Calculated properties

Crystal	Symmetry	Functional	Remark	Result
ZnSiPSb	Cc	PBEsol	-	lowest zone-center optical phonon frequency (negative if imaginary) 68.37 cm⁻¹
C2H14F4O5SeZr	#2	HSE06+D3(BJ)	-	E_form -1.30 eV/atom
CdGePBi	I212121	PBEsol+D3	doubtful: it includes the strain energy of another functional's geometry	E_form 0.13 eV/atom
Pt2 Se8 Sn1 Ta1	#10	r2SCAN	-	calculated band-gap energy 0.00 eV